compound, system, functional, remark, log10 of an upper bound on the high-pressure rate constant in s⁻¹ at 200 °C, log10 of an upper bound on the high-pressure rate constant in s⁻¹ at 300 °C, log10 of an upper bound on the high-pressure rate constant in s⁻¹ at 400 °C
gas-phase reaction Mg(MeCp)2 → Mg(MeCp) + MeCp, -, a collision-limit estimate on CCSD(T)//PBE0-D3(BJ), not checked against measurements, -16.7, -10.3, -5.8
gas-phase reaction HfCl3(OPh) → HfCl3 + OPh, -, a collision-limit estimate on CCSD(T)//PBE0-D3(BJ), not checked against measurements, -31.3, -22.6, -16.5
gas-phase reaction SiHF3 → SiF3 + H, -, a collision-limit estimate on PBE0-D3(BJ), not checked against measurements, -27.0, -19.4, -14.0
gas-phase reaction Ba(OAc)2 → Ba(OAc) + OAc, -, a collision-limit estimate on r2SCAN-D4//PBE0-D3(BJ), not checked against measurements, -35.2, -25.8, -19.2
the gas-phase reaction SeMe(SH) → SeMe + SH, -, a collision-limit estimate on ωB97M-V//PBE0-D3(BJ), not checked against measurements, -9.0, -4.5, -1.4
gas-phase reaction AlH2Cl → AlH2 + Cl, -, a collision-limit estimate on CCSD(T)//PBE0-D3(BJ), not checked against measurements, -38.4, -28.8, -22.1
the gas-phase reaction SeMe(OH) → SeMe + OH, -, a collision-limit estimate on r2SCAN-D4//PBE0-D3(BJ), not checked against measurements, -11.4, -6.5, -3.0
the gas-phase reaction SnMe3(NiPr2) → SnMe3 + NiPr2, -, a collision-limit estimate on CCSD(T)//PBE0-D3(BJ), not checked against measurements, -9.7, -4.6, -1.0
gas-phase reaction AlH3(NHMe2) → AlH3 + HNMe2, -, a collision-limit estimate on CCSD(T)//PBE0-D3(BJ), not checked against measurements, 2.5, 5.1, 6.9
gas-phase reaction ReO3H → ReO3 + H, -, a collision-limit estimate on CCSD(T)//PBE0-D3(BJ), not checked against measurements, -20.5, -14.0, -9.4
gas-phase reaction WCl5(NH2Me) → WCl5 + MeNH2, -, a collision-limit estimate on ωB97M(2)//PBE0-D3(BJ), not checked against measurements; spin-orbit coupling is treated only roughly, 3.3, 5.9, 7.7
gas-phase reaction SeHPh → SeH + Ph, -, a collision-limit estimate on ωB97M-V//PBE0-D3(BJ), not checked against measurements, -16.6, -10.7, -6.5
gas-phase reaction BiH2(OtBu) → BiH2 + OtBu, -, a collision-limit estimate on ωB97M(2)//PBE0-D3(BJ), not checked against measurements, -7.8, -3.2, 0.0
gas-phase reaction IrCp(CO)(PEt3) → IrCp(PEt3) + CO, -, a collision-limit estimate on r2SCAN-D4//PBE0-D3(BJ), "not checked against measurements; a species has a lower, rearranged form", -16.5, -10.2, -5.8
gas-phase reaction [YI3]2 → 2 YI3, -, a collision-limit estimate on PBE0-D3(BJ), not checked against measurements, -3.3, 0.6, 3.4
gas-phase reaction W(CO)5(PF3) → W(CO)4(PF3) + CO, -, a collision-limit estimate on CCSD(T)//PBE0-D3(BJ), not checked against measurements, -3.1, 0.5, 3.0
gas-phase reaction Ru(Me-amd)2(CO)2 → Ru(Me-amd)2(CO) + CO, "Me-amd: N,N'-dimethylacetamidinato", a collision-limit estimate on ωB97M-V//PBE0-D3(BJ), not checked against measurements, 0.6, 3.8, 5.9
gas-phase reaction GeMe(NMe2)3 → GeMe(NMe2)2 + NMe2, -, a collision-limit estimate on ωB97M-V//PBE0-D3(BJ), not checked against measurements, -13.5, -7.6, -3.4
gas-phase reaction NbF5 → NbF4 + F, -, a collision-limit estimate on ωB97M(2)//PBE0-D3(BJ), not checked against measurements, -39.0, -29.1, -22.1
gas-phase reaction MnCp(CO)2(NMe3) → MnCp(CO)2 + NMe3, -, a collision-limit estimate on CCSD(T)//PBE0-D3(BJ), not checked against measurements; a ground state's spin is unsure, 3.8, 6.7, 8.8
gas-phase reaction SbMe2(OMe) → SbMe2 + OMe, -, a collision-limit estimate on r2SCAN-D4//PBE0-D3(BJ), not checked against measurements, -11.6, -6.4, -2.8
gas-phase reaction TiEt(OMe)3 → Ti(OMe)3 + Et, -, a collision-limit estimate on CCSD(T)//PBE0-D3(BJ), not checked against measurements, -4.1, 0.3, 3.4
gas-phase reaction SiF3(hmds) → SiF3 + hmds, hmds: bis(trimethylsilyl)amido, a collision-limit estimate on ωB97M-V//PBE0-D3(BJ), not checked against measurements, -37.6, -27.4, -20.3
gas-phase reaction MgCl(OSiMe3) → MgCl + OSiMe3, -, a collision-limit estimate on CCSD(T)//PBE0-D3(BJ), not checked against measurements, -35.5, -26.1, -19.4
gas-phase reaction In(NMe2) → In + NMe2, -, a collision-limit estimate on ωB97M(2)//PBE0-D3(BJ), not checked against measurements; spin-orbit coupling is treated only roughly, -10.7, -6.0, -2.7
gas-phase reaction [Ir(CO)4]2 → 2 Ir(CO)4, -, a collision-limit estimate on r2SCAN-D4//PBE0-D3(BJ), not checked against measurements; the dimer is a loose pair, 0.8, 4.2, 6.5
gas-phase reaction NiCl2(cod) → NiCl2 + cod, "cod: 1,5-cyclooctadiene", a collision-limit estimate on PBE0-D3(BJ), not checked against measurements; a ground state's spin is unsure, 5.3, 7.6, 9.1
the gas-phase reaction Fe(dmbd)(CO)3 → Fe(CO)3 + dmbd, "dmbd: 2,3-dimethylbutadiene", a collision-limit estimate on PBE0-D3(BJ), not checked against measurements, -4.4, 0.0, 3.2
gas-phase reaction Ti(OMe)3(OiPr) → Ti(OMe)3 + OiPr, -, a collision-limit estimate on ωB97M(2)//PBE0-D3(BJ), not checked against measurements, -23.4, -15.6, -10.1
gas-phase reaction SiH2Br2 → SiH2Br + Br, -, a collision-limit estimate on PBE0-D3(BJ), not checked against measurements, -24.4, -17.2, -12.1
gas-phase reaction MoCpH(CO)3 → MoCp(CO)3 + H, -, a collision-limit estimate on CCSD(T)//PBE0-D3(BJ), not checked against measurements, -15.2, -9.7, -5.9
the gas-phase reaction Si(NEt2)(OMe)3 → Si(NEt2)(OMe)2 + OMe, -, a collision-limit estimate on ωB97M-V//PBE0-D3(BJ), not checked against measurements, -37.2, -27.3, -20.3